Simulation summary

* α-cristobalite SiO2(101) with a single-silanol density of 4.9 × 10^14 cm⁻², etch step (*O)SiF3 + HF(g) + NH3(g) → *OH + NH3(g) + SiF4(g) (HF breaking the last Si-O back bond, with NH3 as the proton's relay; once the site has reacted with 2 HF), simulation cell with a 1.63 nm² cross-section parallel to the surface: ωB97M-V//r2SCAN+rVV10 (remark: r2SCAN+rVV10 missed its lab check on barriers; a higher saddle may lie on the way; a lower path may exist) activation energy E_a, referenced to the adsorbed state 0.89 eV, apparent activation barrier relative to the separated reactants -0.81 eV, reverse reaction barrier with an intermediate as the initial state 0.54 eV, effective barrier including desorption, defined as the largest rise from any state to a later state 1.60 eV